DFT results

Compound	Symmetry	Theory	Result
RhRa2H4	#139	r²SCAN	line resistivity at 8 nm linewidth and 300 K (square cross-section, r2SCAN) 34.7 micro-ohm cm
UNi2O6	#12	r2SCAN+U	D_calc 7.71 g/cm3; E_hull (compound itself excluded from the hull) 87 meV atom⁻¹
Be2CoSi	#139	GGA-PBEsol	magnetization M 0.0 μB per atom
BiAgP2S6	#146	HSE	magnetization M 0.0 μB per atom
MoHg2O4	#13	r2SCAN+rVV10	highest hole effective mass in any crystal direction 3.68 m₀; VB1–VB2 splitting at the VBM 0.20 eV; closest approach in energy of the next band to the lowest conduction band in the vicinity of the CBM 0.85 eV; minimum splitting between the top two valence bands near the VBM 0.06 eV; magnitude of the exchange splitting of the conduction band edge 0.00 eV; splitting between the spin-up and spin-down valence band maxima 0.00 eV
Ac2O2Te	#139	G0W0@r2SCAN (with r2SCAN's spin-orbit coupling added)	minimum vertical band gap from one-shot GW with spin-orbit coupling 3.35 eV; theoretical energy difference between the lowest direct and fundamental quasiparticle gaps (G₀W₀ including spin–orbit coupling) 0.09 eV
PbAgYb	#189	r²SCAN	D_calc 10.78 g/cm3; E_hull (compound itself excluded from the hull) 41 meV atom⁻¹; crystal binding energy relative to isolated atoms 2.99 eV atom⁻¹; electronic density of states at the Fermi level N(E_F) 1.06 per eV per atom
Cd2BiAs3Cl4	#6	HSE	theoretical energy gap 1.3 eV